First-principles data

Calculations on the band of the bend of CH bonded to two C and Hf (mixed with the C-C stretch of CH bonded to two C and Hf; the highest in wavenumber of 6 such; 2 modes per cell) at the reacting site after the step O-Hf(C5H5)(NMe2)2* → O-HfH(C5H5)(NMe2)* + MeN=CH2 (earlier: HfCp(NMe2)3 binds at O-H and loses NMe2 as HNMe2) on α-cristobalite SiO₂(101) slab bearing 4.9 single silanols (≡Si-OH) per square nanometer of surface (supercell cross-section 1.6 nm²) with r2SCAN+rVV10 (remark: not checked against measurements; the product may have lower forms) yield an I_IR per cell (E ⊥ surface) of 1.8 km/mol.